Calculated properties

A Cu-for-Pd substitution (Cu_{Pd}) in CaGa4NiPd2 in R-3m (substitution level 1/8) was studied in r²SCAN+rVV10 (remark: doubtful), where its substitution energy equals 0.95 eV.

Within hybrid DFT (HSE06), a Sc-for-Nb substitution (Sc_{Nb}) in C15 Cr2Nb (substitution level 1/8) is found to have a substitution energy of 0.14 eV.

Within DFT (PBEsol), a Co-for-Ru substitution (Co_{Ru}) in HfNiRuSc in F-43m (substitution level 1/8) is found to have a substitution energy of 0.61 eV.

Al substituting for Si in Fe2GeSi in P4/mmm (1 in 8) was studied in TM (remark: doubtful: it includes the strain energy of another functional's geometry), where its substitution energy equals -0.01 eV.